Simulation summary

orthorhombic K<sub>2</sub>SO<sub>4</sub>(010) with an orthorhombic ZrO<sub>2</sub>(110) overlayer | r²SCAN+rVV10 | ideal work of separation: 1.02 J m⁻² | minimum atom–atom distance between film and substrate: 2.23 angstrom | interface dipole (ID): 0.757 eV
orthorhombic Ag<sub>2</sub>SiO<sub>3</sub>(001) with a cubic Al(100) overlayer | r²SCAN+rVV10 (remark: this method failed a lab check: work of separation) | ideal work of separation: 2.44 J m⁻²
orthorhombic SrV<sub>2</sub>O<sub>6</sub>(001) with a trigonal SnS<sub>2</sub>(0001) overlayer, fit 2 | r²SCAN+rVV10 | ideal work of separation: 0.292 J m⁻² | minimum atom–atom distance between film and substrate: 2.91 angstrom | interface dipole (ID): -0.185 eV
orthorhombic SrZrO<sub>3</sub>(010) with an orthorhombic OsP<sub>2</sub>(101) overlayer | r²SCAN+rVV10 | ideal work of separation: 1.72 J m⁻² | minimum atom–atom distance between film and substrate: 1.70 angstrom | interface dipole (ID): 1.62 eV
tetragonal CdZnTe<sub>2</sub>(100) [zincblende (110)] with a monoclinic HfO<sub>2</sub>(11-1) overlayer | r²SCAN+rVV10 | ideal work of separation: 0.409 J m⁻² | minimum atom–atom distance between film and substrate: 1.95 angstrom | interface dipole (ID): 0.0436 eV
tetragonal AlInP<sub>2</sub>(100) [zincblende (110)] with a cubic NbN(100) overlayer | r²SCAN+rVV10 (remark: this method failed a lab check: work of separation) | ideal work of separation: 1.06 J m⁻²
In(101) deposited on Zr-terminated SrZrO<sub>3</sub>(010) | r²SCAN+rVV10 (remark: this method failed a lab check: a work of adhesion's change between two substrates) | ideal work of separation: 0.720 J m⁻² | work of adhesion (capped at twice the metal surface energy): 0.723 J m⁻² | contact angle (CA): 66.4 degrees
cubic ZnS(110) with a rhombohedral KPrO<sub>2</sub>(10-14) overlayer | r²SCAN+rVV10 | ideal work of separation: 0.673 J m⁻² | minimum atom–atom distance between film and substrate: 1.95 angstrom | interface dipole (ID): -2.79 eV